DFT (PBE) run on c-HfO₂ finished: theoretical direct band gap = 3.798 eV; vs experiment: HfO2 (phase not stated): smallest direct gap 5.9 eV
DFT (PBEsol) run on As₂Te₃, 2D slab, -0.8% in-plane biaxial strain finished: theoretical direct band gap = 0.839 eV
DFT (PBEsol) run on marcasite-type RuAs2 (Pnnm) (remark: without LO-TO splitting) finished: highest Γ-point phonon frequency = 306 1/cm
DFT (PBEsol) run on monoclinic CuMnV₂Te₇ (C2, monoclinic) finished: average distance from the Te site to its first coordination shell = 2.663 Å